* hydroxylated monoclinic ZrO2 (-111) surface with a bridging OH density of 4.5 nm⁻², reaction C4H9O2* + H2O → C4H10O2 + OH* at a full inhibitor layer of butanal (bound by butanal + H* → C4H9O*; 3.0 per nm²), lateral cell area 1.33 nm², under 10 Pa of gas: transition-state theory on ωB97M-V//r²SCAN+rVV10 (remark: r2SCAN+rVV10 missed its lab check on layers' densities and losses; a higher saddle may lie on the way) Arrhenius activation energy of the surface reaction starting from the adsorbed state at 250 °C 1.39 eV, log k (base 10, k in s⁻¹) for the surface reaction from the adsorbed state at 250 °C -0.9, log10 of the back-reaction rate constant in s⁻¹ at 250 °C 10.7, lg of the reactive collision probability at the surface at 250 °C -12.5
* a-HfO2 (6.7 OH/nm²), reaction PCl3 → PCl2* + Cl*, lateral cell area 1.19 nm², under 10 Pa of gas: transition-state theory on HSE06-D3(BJ)//r²SCAN+rVV10 (remark: r2SCAN+rVV10 missed its lab check on sticking probabilities; an unconfirmed saddle; one patch of a glass that a learned potential made; other bonds change too; with estimated vibrations) Arrhenius activation energy of the surface reaction starting from the adsorbed state at 250 °C 0.37 eV, log k (base 10, k in s⁻¹) for the surface reaction from the adsorbed state at 250 °C 7.3, log10 of the back-reaction rate constant in s⁻¹ at 250 °C -4.3, log10 of the gross forward rate per site in s⁻¹ at 250 °C, not corrected for the reverse reaction 3.4
* wurtzite CoO(0001) with 5.7 bridging OH per nm² (a model of cobalt's native oxide), reaction MoCl5 → MoCl4* + Cl*, 1.40 nm² cell, gas at 10 Pa: transition-state theory on optB88-vdW//r²SCAN+rVV10 (remark: r2SCAN+rVV10 missed its lab check on sticking probabilities; a higher saddle may lie on the way; a lower path may exist; includes a rearrangement of the surface; other bonds change too; this method nearly closes the oxide's gap) Arrhenius activation energy of the surface reaction starting from the adsorbed state at 250 °C 0.34 eV, log k (base 10, k in s⁻¹) for the surface reaction from the adsorbed state at 250 °C 9.5, log10 of the gross forward rate per site in s⁻¹ at 250 °C, not corrected for the reverse reaction 4.1
* amorphous Si3N4 with 4.3 NH2 and 4.3 NH per nm², reaction N-H* + Si2H6 → N-SiH3* + SiH4, 1.16 nm² cell, gas at 10 Pa: transition-state theory on HSE06-D3(BJ)//r²SCAN+rVV10 (remark: r2SCAN+rVV10 missed its lab check on sticking probabilities; a lower path may exist; its edge-sharing tetrahedra may be unusually reactive; one patch of a glass that a learned potential made; the slab has a lower form; with estimated vibrations) Arrhenius activation energy of the surface reaction starting from the adsorbed state at 250 °C 1.27 eV, log k (base 10, k in s⁻¹) for the surface reaction from the adsorbed state at 250 °C 0.5, log10 of the back-reaction rate constant in s⁻¹ at 250 °C -3.7, lg of the reactive collision probability at the surface at 250 °C -10.2
* methylated amorphous SiO2 (a model of SiOCH), with 2.8 Si-CH3 and 1.4 OH per nm², reaction OH* + EtSH → SEt* + H2O (EtSH = ethanethiol), 1.45 nm² cell, gas at 10 Pa: transition-state theory on HSE06-D3(BJ)//r²SCAN+rVV10 (remark: r2SCAN+rVV10 missed its lab check on sticking probabilities; one patch of a glass that a learned potential made; the slab may have a lower form; with estimated vibrations) Arrhenius activation energy of the surface reaction starting from the adsorbed state at 250 °C 1.65 eV, log k (base 10, k in s⁻¹) for the surface reaction from the adsorbed state at 250 °C -4.4, log10 of the back-reaction rate constant in s⁻¹ at 250 °C 3.2, lg of the reactive collision probability at the surface at 250 °C -14.7
* bare (111) face of copper, reaction HfCp(NMe2)3 → C11H22HfN3* + H* (by C-H scission; HfCp(NMe2)3 = (cyclopentadienyl)tris(dimethylamido)hafnium) at a full inhibitor layer of 1-hexyne (bound by BuCCH → C6H9* + ½ H2; 6.1 per nm²), less one molecule per cell,, lateral cell area 1.48 nm², under 10 Pa of gas: transition-state theory on r²SCAN+rVV10 (remark: not checked against measurements; a surface atom is drawn up, over an unknown barrier; from a constrained structure, not a true saddle; with estimated vibrations) Arrhenius activation energy of the surface reaction starting from the adsorbed state at 250 °C 3.21 eV, log10(A / s⁻¹) for the reaction from the adsorbed state at 250 °C 12.7, log k (base 10, k in s⁻¹) for the surface reaction from the adsorbed state at 250 °C -18.2, lg of the reactive collision probability at the surface at 250 °C -32.0
* a-Si2N2O (NH2: 1.7 nm⁻², OH: 3.4 nm⁻², NH: 3.4 nm⁻²), reaction O-H* + Hf(NMe2)4 → O-Hf(NMe2)3* + HNMe2 (with further changes of bonds; Hf(NMe2)4 = tetrakis(dimethylamido)hafnium), lateral cell area 1.18 nm², under 10 Pa of gas: transition-state theory on optB88-vdW//r²SCAN+rVV10 (remark: r2SCAN+rVV10 missed its lab check on sticking probabilities; crowded by its periodic images; its edge-sharing tetrahedra may be unusually reactive; one patch of a glass that a learned potential made; the adsorbed molecule has a nearly broken bond; the slab has a lower form; with estimated vibrations) Arrhenius activation energy of the surface reaction starting from the adsorbed state at 250 °C 0.04 eV, log k (base 10, k in s⁻¹) for the surface reaction from the adsorbed state at 250 °C 10.9
* bare (0001) face of ruthenium, reaction Ru(EtCp)2 → C14H17Ru* + H* (by C-H scission; Ru(EtCp)2 = bis(ethylcyclopentadienyl)ruthenium) at a full inhibitor layer of benzotriazole (bound by benzotriazole → C6H5N3*; 1.9 per nm²), less one molecule per cell,, lateral cell area 1.57 nm², under 10 Pa of gas: transition-state theory on optB88-vdW//r²SCAN+rVV10 (remark: not checked against measurements; with estimated vibrations) Arrhenius activation energy of the surface reaction starting from the adsorbed state at 250 °C 0.15 eV, log k (base 10, k in s⁻¹) for the surface reaction from the adsorbed state at 250 °C 11.6, log10 of the back-reaction rate constant in s⁻¹ at 250 °C 7.0, lg of the reactive collision probability at the surface at 250 °C 0.0
* bare TiN(100) surface, reaction [C4H9S]* + Ru(dmbd)(CO)3 → [C4H9S]Ru(dmbd)(CO)2* + CO (Ru(dmbd)(CO)3 = tricarbonyl(2,3-dimethylbutadiene)ruthenium) at a full inhibitor layer of butanethiol (bound by BuSH → C4H9S* + ½ H2; 5.6 per nm²), lateral cell area 1.78 nm², under 10 Pa of gas: transition-state theory on rev-vdW-DF2//r²SCAN+rVV10 (remark: not checked against measurements; from a constrained structure, not a true saddle; its electronic state is in doubt; the reference layer relaxed to a lower form; with estimated vibrations) Arrhenius activation energy of the surface reaction starting from the adsorbed state at 250 °C 5.45 eV, log k (base 10, k in s⁻¹) for the surface reaction from the adsorbed state at 250 °C -41.4
* a-TiO2 (4.1 OH/nm²), reaction O-H* + HfCl4 → O-HfCl3* + HCl at a full inhibitor layer of bis(dimethylamino)dimethylsilane (bound by SiMe2(NMe2)2 + H* → SiC4H12N* + C2H7N; 2.0 per nm²), lateral cell area 1.46 nm², under 10 Pa of gas: transition-state theory on optB88-vdW//r²SCAN+rVV10 (remark: not checked against measurements; from a constrained structure, not a true saddle; one patch of a glass that a learned potential made; the products lie above the transition state; with estimated vibrations) Arrhenius activation energy of the surface reaction starting from the adsorbed state at 250 °C 0.53 eV, log k (base 10, k in s⁻¹) for the surface reaction from the adsorbed state at 250 °C 8.0, lg of the reactive collision probability at the surface at 250 °C -0.1
* bare (110) face of tungsten, reaction C4H7O* + H2O → butanal + OH* at a full inhibitor layer of butanal (bound by butanal → C4H7O* + ½ H2; 4.0 per nm²), lateral cell area 1.48 nm², under 10 Pa of gas: transition-state theory on r²SCAN+rVV10 (remark: this method missed its lab check on layers' densities and losses; a higher saddle may lie on the way) Arrhenius activation energy of the surface reaction starting from the adsorbed state at 250 °C 1.39 eV, log10(A / s⁻¹) for the reaction from the adsorbed state at 250 °C 13.1, log k (base 10, k in s⁻¹) for the surface reaction from the adsorbed state at 250 °C -0.4, log10 of the back-reaction rate constant in s⁻¹ at 250 °C 4.1, lg of the reactive collision probability at the surface at 250 °C -10.7
* amorphous MoO3 with an OH density of 4.1 nm⁻², as a model of native Mo oxide, reaction Ru(tmm)(CO)3 → Ru(tmm)(CO)2* + CO (Ru(tmm)(CO)3 = tricarbonyl(trimethylenemethane)ruthenium) at a full inhibitor layer of 3-hexyne (bound by hexyne + H* → C6H11*; 2.7 per nm²), lateral cell area 1.46 nm², under 10 Pa of gas: transition-state theory on r²SCAN+rVV10 (remark: not checked against measurements; an unconfirmed saddle; one patch of a glass that a learned potential made; with estimated vibrations) Arrhenius activation energy of the surface reaction starting from the adsorbed state at 250 °C 1.90 eV, log10(A / s⁻¹) for the reaction from the adsorbed state at 250 °C 13.5, log k (base 10, k in s⁻¹) for the surface reaction from the adsorbed state at 250 °C -4.8, log10 of the back-reaction rate constant in s⁻¹ at 250 °C 10.5, lg of the reactive collision probability at the surface at 250 °C -18.3
* a-Al2O3 (7.2 OH/nm²), reaction O-H* + MoO2Cl2 → O-MoO2Cl* + HCl at a full inhibitor layer of chlorotrimethylsilane (bound by SiMe3Cl + H* → SiC3H9* + HCl; 2.7 per nm²), less one molecule per cell,, lateral cell area 1.11 nm², under 10 Pa of gas: transition-state theory on ωB97M-V//r²SCAN+rVV10 (remark: not checked against measurements; one patch of a glass that a learned potential made; the slab has a lower form; with estimated vibrations) Arrhenius activation energy of the surface reaction starting from the adsorbed state at 400 °C 1.19 eV, log k (base 10, k in s⁻¹) for the surface reaction from the adsorbed state at 400 °C 4.3, log10 of the back-reaction rate constant in s⁻¹ at 400 °C 7.5, lg of the reactive collision probability at the surface at 400 °C -4.9